First-principles data

At the DFT (r2SCAN) level, trigonal Si6GeC5 (P31m) (uniaxial strain ε = +1.5% along [11-20]) shows an electron effective mass of 0.32 electron masses. According to WC, rhombohedral KCu3O2 (R-3m) has an electron effective mass of 1.37 electron masses. According to rev-vdW-DF2, rhombohedral ScAlO3 (R3m) (uniaxial strain ε = +2% along [11-20]) (remark: doubtful) has an electron effective mass of 1.68 electron masses. According to PBE+D3, oldhamite (CaS) has an electron effective mass of 0.41 electron masses. At the DFT-PBE level, TiGeO4 (Pmn21) shows an electron effective mass of 0.58 electron masses. At the PBE+D3(BJ) level, Ga2Al4As3Sb3 (Cm) (-0.75% biaxial strain in the (100) plane) shows an electron effective mass of 0.08 electron masses. At the PBE+D3(BJ) level, rhombohedral CsK3Cl4 (R-3m) (uniaxial strain ε = -1.6% along [11-20]) shows an electron effective mass of 0.44 electron masses. According to PBE+U+D3(BJ), trigonal Cu2InScO4 (P-3m1) has an electron effective mass of 0.40 electron masses. At the GFN1-xTB (tight binding) level, 4H-GeC shows an electron effective mass of 0.35 electron masses. According to DFT-PBE, tetragonal Sr2ZrSnO6 (P4/mmm) has an electron effective mass of 0.32 electron masses. At the rev-vdW-DF2 level, trigonal Sc2Ge2Te5 (P-3m1) shows an electron effective mass of 0.50 electron masses. According to DFT-PBE, tetragonal CsRbPb2F6 (P4/mmm) has an electron effective mass of 0.49 electron masses.